Crystal; Space group; Theory; Computed band gap [eV]
GaNbO4; C2/m, monoclinic; DD-RSH-CAM; 6.5